Calculated properties

Calculations on PdRhSc2 [P4/mmm] with r2SCAN+rVV10 yield a N(E) within ~0.2 eV of EF of 0.492 states/eV per atom and a mean Fermi velocity ⟨vF⟩ of 5.805 10⁵ m/s.